Calculated properties

| Formula | Case | Method | Remark | ¹¹⁵In isotropic hyperfine coupling constant [MHz] | Smallest-magnitude eigenvalue of the In-115 hyperfine matrix [MHz] | ¹¹⁵In HFCC (intermediate-magnitude principal component) [MHz] | Principal ¹¹⁵In hyperfine coupling constant of greatest magnitude [MHz] |
|---|---|---|---|---|---|---|---|
| amorphous InGaZnO4 of low density (5.24 g/cm³) | In atom (neighbours O at 2.05, 2.06, 2.17 and 2.24 Å; nearest metal Zn at 3.00 Å; 4.99 Å from the defect) at an O vacancy with one H 3.9 Å away (charge 0; as H on metal; the missing O was bonded to 1 In, 2 Ga and 1 Zn; the metals nearest to the vacant site are In at 2.0 Å, Zn at 2.3 Å, Zn at 2.4 Å, In at 2.6 Å and Zn at 3.5 Å) | HSE06 on r2SCAN geometries | not checked against measurements; a learned potential made the glass; it may ionize in a larger cell; this method's Ga and In couplings were 30 to 70% too small in two measured radicals; the isotropic part lacks core polarization; this form is never the stable one in HSE06 | 218 | 216 | 216 | 222 |